Computed values

delafossite PtCoO2(01-12) grown on tetragonal Sr2ZnN2(110) by r2SCAN+rVV10 -> minimum atom–atom distance between film and substrate 2.04 Å, interface dipole 1.99 eV
orthorhombic CuTe(001) grown on monoclinic Y2SiO5(11-1) by r2SCAN+rVV10 -> minimum atom–atom distance between film and substrate 2.80 Å, interface dipole 0.19 eV
P63/mmc Dy(10-11) on Fm-3m CaTe(100) by r2SCAN+rVV10 -> minimum atom–atom distance between film and substrate 3.14 Å, interface dipole 0.52 eV
cubic Laves phase NdMg2(111) grown on rhombohedral InF3(0001) by r2SCAN+rVV10 -> minimum atom–atom distance between film and substrate 1.89 Å, interface dipole -0.93 eV